Simulation summary

crystal; symmetry; system; functional; energy relative to the unstrained structure [meV/atom]; ⟨σ_∥⟩ (tension positive) [GPa]
Ga4Se3S; P3m1; +2% biaxial strain in the (0001) plane, other dimensions held; SevenNet-0+D3(BJ) (machine-learned potential); 5.768; 1.890